First-principles data

Task: estimate the DFT-r2SCAN result for RhPt in R-3m.
Answer: Rh-4d N(EF) per eV per Rh atom 1.75 and Pt-5d N(EF) per eV per Pt atom 1.42

Task: estimate the DFT-r2SCAN result for SrZrPt₂Ga₂ in P3̄m1.
Answer: Re(ε) at 633 nm 5.3 and optical dielectric constant (imaginary part, 633 nm) 8.4

Q: What does DFT-r2SCAN give for La4Ga2Sn5 in P2/m?
A: The volume-normalised absorption cross-section of a small spherical particle in water over 400–700 nm is 14 μm²/μm³ and the volume-normalised absorption cross-section of a small spherical particle in water over 700–1350 nm is 5.0 μm²/μm³.

Q: What does DFT-r2SCAN give for MnAuZn₂ in Fm3̄m?
A: The Mn-3d N(EF) per eV per Mn atom is 0.41, the Au-5d N(EF) per eV per Au atom is 0.078 and the Zn-3d N(EF) per eV per Zn atom is 0.005.

Task: estimate the r2SCAN+U result for MgCrSi2O6 in C2/c.
Answer: n(Cr 3d) per atom summed over filled states 4.4, centre of gravity of the occupied Cr 3d states with respect to the top of the valence band -2.14 eV, n(Si 3p) per atom summed over filled states 0.9, centre of gravity of the occupied Si 3p states with respect to the top of the valence band -7.93 eV, n(O 2p) per atom summed over filled states 5.2 and centre of gravity of the occupied O 2p states with respect to the top of the valence band -6.20 eV

Task: estimate the DFT-r2SCAN result for BiAlRhO6 in P-31c.
Answer: rigidity modulus 94.7 GPa, tensile modulus 235 GPa, Poisson's ratio (μ) 0.24, density ρ 7.30 g/cm^3, bulk modulus 145 GPa and universal elastic anisotropy (AU) 0.42

Q: What does DFT-r2SCAN give for MgTa₂Ru₃ in P4/mmm?
A: The average volume per atom is 15.6 A^3/atom.

Q: What does DFT-r2SCAN give for LaCo2Al in P63/mmc?
A: The Vzz at the La nucleus is -12.3 ×10²¹ V/m², the La quadrupolar asymmetry parameter ηQ is 0.00, the magnitude of CQ(La) is 61.1 MHz, the highest nuclear quadrupole resonance frequency of lanthanum is 13.1 MHz, the Vzz at the Co nucleus is 6.48 ×10²¹ V/m² and the Co quadrupolar asymmetry parameter ηQ is 0.00.

Q: What does DFT-r2SCAN give for MnPt₅Sn in P4/mmm?
A: The plasma energy is 5.22 eV, the √⟨v_F²⟩ is 5.80 ×10⁵ m/s, the ρ0λ product is 12.3 ×10⁻¹⁶ Ω m², the min. plasma freq. is 4.49 eV, the maximum plasma frequency is 5.55 eV and the ρ × λ (best axis) is 10.7 ×10⁻¹⁶ Ω m².

Task: estimate the DFT-r2SCAN result for Ba5Sr5Mg2 in C2/m.
Answer: average QTAIM atomic volume of Ba 50.7 Å3, average QTAIM atomic volume of Sr 51.7 Å3 and average QTAIM atomic volume of Mg 66.9 Å3

Q: What does DFT-r2SCAN give for Sc₆NiGa₅ in Cmmm?
A: The single-crystal elastic constant C11 is 170 GPa, the single-crystal elastic constant C12 is 22.0 GPa, the single-crystal elastic constant C13 is 76.2 GPa, the single-crystal elastic constant C22 is 169 GPa, the single-crystal elastic constant C23 is 72.9 GPa and the single-crystal elastic constant C33 is 115 GPa.

Q: What does r2SCAN+U+rVV10 give for ZnCoI₄ in I4₁/a?
A: The convex hull distance ΔE_hull is 5 meV atom⁻¹, the density ρ is 4.90 g/cm^3 and the formation enthalpy with spin-orbit coupling is -0.454 eV atom⁻¹.